Computed values

Q: What does r²SCAN+rVV10 give for monoclinic InNaCl<sub>2</sub> (Cm)?
A: The V/N is 26 Å^3/atom.